DFT results

Be_W in a-W39Si23N38, averaged over sites; PBEsol on r2SCAN geometries (remark: not checked against measurements; a learned potential made the glass; the glass settled further at some sites); substitution energy (against bulk Be and bulk W) 0.24 eV
hydroxylated (101) surface of α-cristobalite SiO2, 4.9 OH nm⁻², all single silanols, reaction O-H* + Fe(iPr-amd)2 → O-Fe(iPr-amd)* + HiPr-amd (first ligand exchange; iPr-amd = N,N'-diisopropylacetamidinato), cell cross-section 1.63 nm² parallel to the surface; RPBE//r2SCAN+rVV10 (remark: r2SCAN+rVV10 missed its lab check on barriers); activation barrier (from the adsorbed state) 0.39 eV; transition-state energy (relative to the separated reactants) 1.08 eV; reverse barrier (from the adsorbed products) 0.78 eV; overall barrier (largest rise from any state to a later one, desorption included) 1.08 eV
AlSb [F-43m], interstitial Zn, neutral; r2SCAN + T-matrix (remark: not checked against measurements); lowest resonant phonon-scattering frequency (sharp or broad, from the scattering phase shifts) 3.3 THz
Ca/Ta co-substituted Pca2₁ Hf0.5Zr0.5O2 (Ca on 6.25% of cation sites, Ta on 12.5% of cation sites), σ = 0, Hf13Zr13Ta4Ca2O64 SQS (one configuration), lowest path found for P reversal of 32 f.u., no constraint on the path; r2SCAN (remark: not checked against measurements); switching barrier 38.2 meV per formula unit
Ruddlesden-Popper-type Ca4Ti3O10, (001) film at +2% biaxial strain, space group Pc; PBEsol (remark: not checked against measurements; the Ruddlesden-Popper cell can't hold tilts that may lower it); strain energy relative to the stress-free cell 115.9 meV per formula unit; mean in-plane stress (positive if tensile) 3.9 GPa
clean iridium (111) surface, ordered monolayer of the carboxylic acid C12H25NO2 (R-COOH → RCOO* + ½ H2, R = 11-aminoundecyl), Γ = 3.93 molecules nm⁻², 1/cell; BEEF-vdW on rev-vdW-DF2 geometries (remark: not checked against measurements); work function of the uncoated surface 5.71 eV
H-decorated O_C near the interface of SiO2 on 4H-SiC(11-20), 2.5 Å on the 4H-SiC side of interface 1; HSE06 (remark: one site in one model); net spin moment (charge state -1) 0.00 μB
bixbyite yttrium(III) oxide, copper-for-yttrium substitution, Y site type: 6 × O at mean 2.28 Å, spin polarization 2 μB at q = 0 and 1 μB at q = -1, metastable minimum used for q = -1; DD-r2SCAN; mass-weighted displacement ΔQ between the charge states (0/-1) 3.00 amu^½ Å; largest displacement of an atom between the charge states (0/-1) 0.40 Å
monoclinic HfO2 [P21/c], Sr on Hf's site next to interstitial H, charge 0, spin 1/2, about C1 symmetry, nucleus: H with 1 O at 0.97 Å, 1 Hf at 2.36 Å and 1 Sr at 2.75 Å, part of the defect, 3.88 Å from the atom with the most spin; PBEsol on HSE06 geometries (remark: this charge is never the stable one); isotropic ¹H hyperfine coupling a 0.01 MHz; axial ¹H hyperfine coupling b (A∥ = a + 2b) 0.88 MHz; net spin on the atom (in its Voronoi cell) 0.000 electrons
the first transition state in the aqueous cleavage of the Si-O bond of Si(OH)2F-OSiH3 (a cluster model of SiO2) by water, no further explicit waters, etchant at 1 mol/L, associative path; at this point: Si-O forms; ωB97M-V/SMD//B3LYP-D4; Si-O Wiberg bond order (bond to the leaving group) 0.72; intrinsic atomic orbital charge on the central Si 1.97 e; intrinsic atomic orbital charge on the leaving O -1.02 e; Si-O Wiberg bond order (forming bond) 0.18
clean MgO(100), F atom (bonded to Cl) of intact adsorbed ClF3, surface coverage 0.71 nm⁻²; r2SCAN ΔSCF on r2SCAN+rVV10 geometries (remark: not checked against measurements; at best metastable, as a reacted form is lower; less sure, as electrons probably drifted into a level that the hole pulls down); core-level F 1s binding-energy shift (relative to F bonded to Cl in gaseous ClF3, 1.61 Å from its heavy neighbour) -6.35 eV; final-state (screening) part of the F 1s shift (relative to F bonded to Cl in gaseous ClF3, 1.61 Å from its heavy neighbour) -2.40 eV
Ru diffusion along the Σ11 (113)[1-10] symmetric tilt grain boundary in fcc Rh; PBEsol (remark: the same calculation in r2SCAN missed its lab check; not relaxed in its magnetic state); activation energy including any defect formation (along [33-2]) 3.89 eV; activation energy in the easiest direction minus the bulk's -1.60 eV; activation energy in the easiest direction minus the bulk's, plus the segregation energy -1.61 eV